[DD-PBE0 on HSE06 geometries] α-Al2O3 in R-3c, interstitial Al, charge -2, spin 1/2, about C3 symmetry, nucleus: Al with 3 O at 1.81 Å and 1 Al at 2.25 Å, 4.67 Å from the atom with the most spin (remark: the state is in doubt): aluminum-27 nuclear quadrupole coupling eQV_zz/h = -11.0 MHz, integrated spin magnetization in the atom's Voronoi volume = 0.005 electrons
[PBEsol on HSE06 geometries] wurtzite aluminium nitride, aluminum–nitrogen divacancy, charge +1, spin 1/2, about C1 symmetry, nucleus: Al with 4 N at 1.86 to 1.89 Å, 1.86 Å from the atom with the most spin: aluminum-27 nuclear quadrupole coupling eQV_zz/h = -3.35 MHz, integrated spin magnetization in the atom's Voronoi volume = 0.003 electrons